Calculated properties

Crystal & Symmetry & System & Theory & Remark & Result \\
\hline
orthorhombic LaScO3 & Pnma & Zr on Sc's site & hybrid DFT (HSE06) & further charges may be stable & trap level E_t − E_v (0/+1) 5.37 eV; trap depth E_c − E_t (0/+1) 0.47 eV \\
Ti2Si2O7 & C2/m, no. 12 & (001) slab, terminated by O over Si, from the bulk band edges & hybrid DFT (HSE06) & - & ionization potential (IP) 10.60 eV \\